Simulation summary

PBE predicts that NaLaHf2O6 (P4/mmm) (remark: without LO-TO splitting) has a highest zone-center phonon of 776 cm-1. CHGNet 0.3.0 (machine-learned potential) gives α-B (R-3m) (remark: without LO-TO splitting) a highest zone-center phonon of 1041 cm-1. PET-OMat-S (machine-learned potential) predicts that Cu2BrI (R3m) (remark: without LO-TO splitting) has a highest zone-center phonon of 153 cm-1. rev-vdW-DF2 gives HfSSe (P-3m1) (at 4 GPa) (remark: without LO-TO splitting) a highest zone-center phonon of 330 cm-1. PBEsol predicts that HgZnTe2 (R3m) (+1.2% biaxial strain in the (0001) plane) (remark: without LO-TO splitting) has a highest zone-center phonon of 172 cm-1. PBEsol gives Ga2BP3 (Imm2) (+1.5% biaxial strain in the (001) plane) (remark: without LO-TO splitting) a highest zone-center phonon of 682 cm-1. PBEsol predicts that MgZnO2 (R3m) (-0.8% biaxial strain in the (0001) plane) (remark: without LO-TO splitting) has a highest zone-center phonon of 549 cm-1. PET-MAD-S 1.6 (machine-learned potential) gives GaAlSb2 (Cm) (remark: without LO-TO splitting) a highest zone-center phonon of 327 cm-1. SevenNet-0 (machine-learned potential) gives SrMgFeH6 (F-43m) (remark: without LO-TO splitting) a highest zone-center phonon of 1930 cm-1. PET-OMat-S (machine-learned potential) gives ReMoO6 (P4/mmm) (remark: without LO-TO splitting) a highest zone-center phonon of 901 cm-1. MACE-MPA-0 (machine-learned potential) gives FePdB2 (I-4m2) (remark: without LO-TO splitting) a highest zone-center phonon of 580 cm-1. LDA gives Al2PAs (R3m) (remark: without LO-TO splitting) a highest zone-center phonon of 421 cm-1. MACE-MPA-0 (machine-learned potential) gives CoVO4 (Cmmm) (remark: without LO-TO splitting) a highest zone-center phonon of 620 cm-1. LDA gives WO3 (Pm-3m) (+2.4% biaxial strain in the (001) plane) (remark: without LO-TO splitting) a highest zone-center phonon of 588 cm-1. PET-OMat-S (machine-learned potential) gives BaGaGeH (P3m1) (+1.5% biaxial strain in the (11-20) plane) (remark: without LO-TO splitting) a highest zone-center phonon of 1110 cm-1. PBE predicts that TiMoN2 (P-6m2) (at 3 GPa) (remark: without LO-TO splitting) has a highest zone-center phonon of 588 cm-1. PET-OMat-S (machine-learned potential) predicts that PdPtSi2 (P21/m) (remark: without LO-TO splitting) has a highest zone-center phonon of 386 cm-1. PBEsol predicts that Ti4PdPt3Sn4 (P-43m) (on the lattice of Ti4PdPt3Ge4) (remark: without LO-TO splitting) has a highest zone-center phonon of 316 cm-1. PBEsol gives In5GaAs6 (P-4m2) (at 1 GPa) (remark: without LO-TO splitting) a highest zone-center phonon of 243 cm-1. MACE-MPA-0 (machine-learned potential) gives Cu3Au-type TiPt3 (-2.4% biaxial strain in the (001) plane) (remark: without LO-TO splitting) a highest zone-center phonon of 203 cm-1. SevenNet-0 (machine-learned potential) predicts that RuNi (P4/mmm) (remark: without LO-TO splitting) has a highest zone-center phonon of 242 cm-1. PET-OMat-S (machine-learned potential) predicts that CeMg (Pm-3m) (remark: without LO-TO splitting) has a highest zone-center phonon of 217 cm-1. rigid-ion Morse (force field) predicts that BaCaGe2O6 (P4/mmm) (remark: without LO-TO splitting) has a highest zone-center phonon of 802 cm-1. r2SCAN gives Cd5Se2Te3 (I-4m2) (remark: without LO-TO splitting) a highest zone-center phonon of 180 cm-1.